DFT results

DFT-HSE06 predicts that the H interstitial adjacent to Hf replacing Si in alpha-quartz silicon(IV) oxide in P3<sub>2</sub>21 (net magnetization 1 μB (q = 0), 0 μB (q = -1), metastable geometry for q = -1) (remark: one charge is never the lowest (negative U); one vibration describes it poorly; such values missed their lab check) has a Huang–Rhys factor for lattice relaxation after the charge-state change -1 → 0, evaluated in charge state 0 of 80, a ħΩ (charge 0, 0/-1 configuration coordinate) of 21 meV, a Huang–Rhys factor for lattice relaxation after the charge-state change 0 → -1, evaluated in charge state -1 of 76, a ħΩ (charge -1, 0/-1 configuration coordinate) of 24 meV, a free-to-bound emission linewidth at 0 K (electron capture in charge state 0) of 0.58 eV and a FWHM at 0 K of the luminescence from hole capture by a centre of charge -1 of 0.59 eV. HISS predicts that the N interstitial in monoclinic hafnium(IV) oxide (total spin moment of 0 μB in the -1 charge state and 1 μB in the -2 charge state) (remark: a lower electronic state was found; one charge is never the lowest (negative U); one vibration describes it poorly; from an extrapolated curve; such values missed their lab check) has a Huang–Rhys factor for lattice relaxation after the charge-state change -1 → -2, evaluated in charge state -2 of 120.